First-principles data

According to PBEsol, InAlAsBi (space group P2221) has a V/N of 29.8 A^3/atom.